Calculated properties

[rigid-ion Morse (force field)] BaSr2Ti3O9 (space group P-3m1): bulk modulus K = 166 GPa
[Tersoff (force field)] Si9C (space group Imm2, orthorhombic): bulk modulus K = 110 GPa
[MACE-MPA-0 (machine-learned potential)] CdHg5S5Se (space group P3m1): bulk modulus K = 46 GPa
[PET-OMat-S (machine-learned potential)] Y3TlZnAs3P (space group R3m): bulk modulus K = 37 GPa
[r²SCAN] stannic selenide (space group Fd-3m, cubic): bulk modulus K = 37 GPa
[GGA-PBEsol] rock-salt CaTe (space group Fm-3m): bulk modulus K = 41 GPa; vs lab value: bulk modulus = 42 GPa (rock-salt)
[GGA-PBE] NbTa3 (space group Fm-3m, cubic): bulk modulus K = 192 GPa
[EAM (force field)] Ni4Pd8PtCo3 (space group R3m, rhombohedral): bulk modulus K = 184 GPa
[GGA-PBEsol] Sc2AlBiO6 (space group R3): bulk modulus K = 163 GPa
[GGA-PBEsol] cubic gallium monoarsenide: bulk modulus K = 69 GPa; vs lab value: bulk modulus = 74.7 GPa
[PET-OMAD-S (machine-learned potential)] Pd3Sb2Se2 (space group C2/m, monoclinic): bulk modulus K = 65 GPa
[SevenNet-0 (machine-learned potential)] PtNi3FeY (space group P-6m2, hexagonal): bulk modulus K = 152 GPa
[PET-OMat-S (machine-learned potential)] Na4MoWO8 (space group F-43m): bulk modulus K = 52 GPa
[SevenNet-0+D3(BJ) (machine-learned potential)] Ga3AlB2P6 (space group Pm, monoclinic): bulk modulus K = 94 GPa
[GGA-PBE] AlGaTi2 (space group Pmmm, orthorhombic): bulk modulus K = 117 GPa
[EAM (force field)] AgCuAl (space group C2/m) (remark: doubtful: it relaxed to a cell whose proportions differ from the given one's by over 8%): bulk modulus K = 122 GPa
[PET-OMat-S (machine-learned potential)] Cs4Br3Cl (space group Im-3m, cubic): bulk modulus K = 13 GPa
[DFT-LDA] Au3Ag (space group Pm-3m, cubic) (remark: doubtful): bulk modulus K = 180 GPa
[GGA-PBEsol] cubic inverse perovskite Ca3GeO: bulk modulus K = 63 GPa
[GGA-PBEsol] Sn2GeSiO8 (space group Imm2, orthorhombic): bulk modulus K = 208 GPa
[PET-OMAD-S (machine-learned potential)] Al2Ga3As4Sb (space group Imm2, orthorhombic): bulk modulus K = 60 GPa
[MACE-MPA-0 (machine-learned potential)] NbZr2Ta3N3 (space group Cm, monoclinic): bulk modulus K = 234 GPa
[r²SCAN+D3(BJ)] Ga4ScAlN6 (space group Cm): bulk modulus K = 191 GPa
[PET-MAD-S 1.6 (machine-learned potential)] Cu2SSe (space group P3m1): bulk modulus K = 72 GPa